Crystal; Case; Theory; Remark; Result
a free-standing (111) film of 8 cation layers cut from polar orthorhombic (Pca21) ZrO2; polar axis c, with 4 × (O replaced by 2 F) on each face per 46 Å² cell; r2SCAN+rVV10; "the same calculation in HSE06 missed its lab check; the k-mesh can miss a band edge"; "ionization energy (IE) from the bulk VBM at the face with positive polarization charge 7.85 eV; ionization energy from the bulk VBM at the negative polar surface 9.75 eV"
a free-standing (110) film of 8 cation layers cut from polar orthorhombic (Pca21) Hf0.5Zr0.5O2; polar axis c, Hf and Zr in alternate planes, with 3 × (O replaced by NH) on each face per 37 Å² cell; r2SCAN+rVV10; "not checked against measurements; sensitive to the arrangement of H; the k-mesh can miss a band edge"; "ionization energy averaged over both surfaces 5.40 eV; electron affinity E_vac − E_C (avg. of both sides) 1.72 eV; computed VBM–CBM gap (counting any surface states) 3.67 eV"